| Formula | Space group | Theory | Calculated energy gap [eV] |
|---|---|---|---|
| BiOS | I4/mmm, no. 139 | HSE06 with spin-orbit coupling | 0.9 |